| compound | symmetry | case | theory | remark | result |
|---|---|---|---|---|---|
| deposition of solid Pt from gaseous Pt(CH3)2(CO)2 and H2O by Pt(CH3)2(CO)2 + 2 H2O → Pt + 4 CO + 5 H2, with all other species gaseous | - | - | CCSD(T) with measured sublimation enthalpies | - | enthalpy change of the reaction at 298 K 2.85 eV |
| the reaction HfCp2* + H* → Hf(Cp)* + CpH* on Si-terminated HfSi(210) (axes b < c < a) | - | - | optB88-vdW//rev-vdW-DF2 | the same calculation in rev-vdW-DF2 missed its lab check; the saddle is only one stage's, and another may be higher; a lower path, on which other bonds change too, may exist; DFT didn't follow the whole path | transition-state energy relative to the separately adsorbed reactants 1.38 eV |
| polar orthorhombic (Pca21) HfO2 with Ti on 12.5% of the cation sites | - | clamped to the polar phase's (001) plane at +2% biaxial strain, in its own lowest orientation, one quasi-random Hf28Ti4O64 cell | r²SCAN+rVV10 | - | average AIM (Bader) charge of Ti 2.36 e; average AIM (Bader) charge of Hf 2.73 e; average AIM (Bader) charge of O -1.34 e |
| argutite (germanium oxide) | - | Hg-on-Ge substitution (Hg_Ge), spin magnetic moments of 1 and 0 μB in charge states -1 and -2, respectively | HSE06 + one-dimensional multiphonon theory | other routes probably dominate; such values missed their lab check badly, and real capture can be far faster | σn(T = 300 K) for direct multiphonon capture of an electron at a defect of charge -1 6.3e-21 cm²; σn(T = 150 K) for direct multiphonon capture of an electron at a defect of charge -1 2.7e-21 cm²; σn(T = 450 K) for direct multiphonon capture of an electron at a defect of charge -1 9.4e-21 cm²; electron capture coefficient Cn at 300 K by direct multiphonon capture, initial charge state -1 1.4e-13 cm³/s; activation energy of the electron capture cross-section near 300 K, charge state -1 0.03 eV |
| HfO2 | Pca21 | Mg on Hf's site, charge -1, spin 1/2, about C1 symmetry | r²SCAN on HSE06 geometries | this charge is never the stable one; the electron may be partly the host's own | spin population summed over all Hf atoms -0.03 electrons; spin population summed over all Mg atoms -0.01 electrons; spin population summed over all O atoms 1.03 electrons |
| non-crystalline Ga-Zn oxide of metal composition Ga:Zn = 1:1 | - | O atom (bonded to 3 Ga; 2.68 Å from the defect) at an O vacancy holding two H (charge 0; as two H on metals; the missing O was bonded to 2 Ga and 1 Zn; nearest metals Ga at 1.7 Å, Ga at 2.9 Å, Ga at 3.1 Å, Zn at 3.6 Å and Ga at 3.7 Å) | LAK on r²SCAN geometries | such values missed their lab check; a learned potential made the glass; includes a lasting rearrangement of the glass | nuclear quadrupole coupling constant C_Q of ¹⁷O 4.20 MHz |
| Si2H6* → SiH3SiH2* + H*, Rh(111), 2.5 Me-amd nm⁻² precoverage | - | 1.57 nm² cell, Me-amd: N,N'-dimethylacetamidinate | rev-vdW-DF2 | the saddle has no imaginary mode on a rigid slab; the saddle is mainly another motion than the bond's breaking; further bonds break past the saddle | transition-state Si–H bond length for the bond being broken 1.50 Å; q_Bader(ads) at the TS 0.00 e; ZPE correction to the forward barrier 0.00 eV |
| the reaction CH3C(CH2)O* + O* → CH3C(CH)O* + OH* on W(110) | - | - | rev-vdW-DF2 | not checked against measurements | reaction energy with each species adsorbed separately 0.71 eV |